First-principles data

Formula & Symmetry & Case & Functional & Calculated Eg [eV] \\
\hline
Sr2Y2Cu2SeSTe4 & Amm2 & - & HSE06 hybrid DFT & 1.35 \\
ordered Ba0.5Sr0.5CaAg & Amm2, #38 & 1/1 SL & optPBE-vdW & 0.00 \\
MnSeS & P-3m1, #164 & 4/4 SL & mBEEF & 0.00 \\
InGaNAs & P3m1 & - & DFT-LDA & 0.00 \\
Ta4ReWMn2 & Pmm2, #25 & - & r2SCAN+rVV10 & 0.00 \\
PbCdSTe & R3m & - & HSE06 hybrid DFT & 1.08 \\
ordered CaGa2Sn0.5Ge0.5 & Cmmm, #65 & - & DFT-LDA & 0.00 \\
TiSeS & R3m, #160 & 2/2 SL & rev-vdW-DF2 & 0.00 \\